Crystal; System; Theory; Remark; net Cu atom uptake per ALD cycle at 100 °C [atoms/nm²]
AB-type thermal ALD of Cu on Cu(111) (A = [CuI]3, B = SiH₄); doses: 10 Pa for 2 s then 100 Pa for 10 s, with 5 s purges; a mean-field microkinetic model on optB88-vdW//rev-vdW-DF2 (worse than guessing on published processes); "this model missed its lab check; growth may be false or begin too cold, as the functionals may put it too far downhill; self-limited growth, with solid Si favoured"; 0.18